- trigonal CaRu<sub>2</sub>O<sub>6</sub> (calcium ruthenium oxide) in P-31m: r2SCAN density 4.93 g/cm³, energy above competing phases -43 meV/atom, cohesive energy 5.18 eV/atom
- hexagonal ZnMoN<sub>2</sub> (zinc molybdenum nitride) in P6<sub>3</sub>mc, without spin polarization: r2SCAN density 7.52 g/cm³, cohesive energy 4.59 eV/atom
- NaCaLa6Al12Th8Si12O20 in R-3m: r2SCAN density 5.62 g/cm³, energy above competing phases 126 meV/atom, cohesive energy 6.02 eV/atom, states at Fermi level 0.05 per eV per atom
- tetragonal Os<sub>2</sub>TiAl intermetallic in P4/mmm: r2SCAN density 13.47 g/cm³, energy above competing phases 15 meV/atom, cohesive energy 6.78 eV/atom, states at Fermi level 0.67 per eV per atom
- tetragonal BaLaFeO<sub>4</sub> (barium lanthanum iron oxide) in I4mm: r²SCAN+U density 6.50 g/cm³, energy above competing phases 33 meV/atom
- tetragonal Sc<sub>3</sub>TiRh<sub>4</sub>AsTe<sub>3</sub> in P-42m: r²SCAN+rVV10 density 7.48 g/cm³, energy above competing phases 49 meV/atom, cohesive energy 5.37 eV/atom
- tetragonal yttrium orthovanadate (YVO<sub>4</sub>) in I4<sub>1</sub>/amd: r²SCAN+rVV10 density 4.28 g/cm³, energy above competing phases -194 meV/atom, cohesive energy 6.78 eV/atom [measured: density = 4.22 g/cm³ (298 K)]
- trigonal CsSb(SO<sub>4</sub>)<sub>2</sub> in P-3: rev-vdW-DF2 density 3.68 g/cm³, energy above competing phases 33 meV/atom
- orthorhombic chromium(II) fluoride (CrF<sub>2</sub>) in Pnma: r²SCAN+U density 3.45 g/cm³, energy above competing phases 87 meV/atom [measured: CrF2 (monoclinic, P21/c): density = 3.79 g/cm³]
- K2NiF4-type Ba2RuO4 in I4/mmm: r2SCAN density 6.81 g/cm³, energy above competing phases -8 meV/atom, cohesive energy 5.40 eV/atom, states at Fermi level 0.29 per eV per atom
- rhombohedral nickel metavanadate (NiV<sub>2</sub>O<sub>6</sub>) in R3: r²SCAN+U density 4.43 g/cm³
- AuIrS2 in R-3m: r2SCAN density 9.79 g/cm³, energy above competing phases -48 meV/atom, cohesive energy 4.55 eV/atom